{"compound": "Co₄Ir₃", "space_group": "Immm", "method": "r2SCAN meta-GGA", "first-neighbor distance r(Co–Ir) [Å]": 2.56}
{"compound": "niobium oxytrifluoride", "space_group": "P4₂/mnm", "method": "r²SCAN+rVV10", "first-neighbor distance r(Nb–F) [Å]": 1.84, "first-neighbor distance r(Nb–O) [Å]": 1.91}
{"compound": "Cs₃Ca₂PbI₉", "space_group": "P3̄m1", "method": "r²SCAN+rVV10", "first-neighbor distance r(Ca–I) [Å]": 3.05, "first-neighbor distance r(Pb–I) [Å]": 3.14, "first-neighbor distance r(Cs–I) [Å]": 4.35}
{"compound": "Zn₂Cr₂O₇", "space_group": "Cm", "method": "r²SCAN+U", "first-neighbor distance r(Cr–O) [Å]": 1.61, "first-neighbor distance r(Zn–O) [Å]": 1.97}
{"compound": "ScRhSn₂", "space_group": "Cmcm", "method": "r2SCAN meta-GGA", "first-neighbor distance r(Rh–Sn) [Å]": 2.71, "first-neighbor distance r(Sc–Rh) [Å]": 2.81}
{"compound": "BaCuSbTe₃", "space_group": "P2₁/m", "method": "r²SCAN+rVV10", "first-neighbor distance r(Cu–Te) [Å]": 2.60, "first-neighbor distance r(Sb–Te) [Å]": 3.04, "first-neighbor distance r(Ba–Te) [Å]": 3.43}
{"compound": "CaAg₃Zn", "space_group": "I4mm", "method": "r2SCAN meta-GGA", "first-neighbor distance r(Ag–Zn) [Å]": 2.52, "first-neighbor distance r(Ca–Ag) [Å]": 3.20}
{"compound": "Cs₃Cu₂F₇", "space_group": "I4/mmm", "method": "r²SCAN+U", "first-neighbor distance r(Cu–F) [Å]": 1.88, "first-neighbor distance r(Cs–F) [Å]": 2.96}